N-terminated diamond (100) with a Rh2Ge overlayer / DFT-r2SCAN / energy per unit interface area: 4.23 J/m²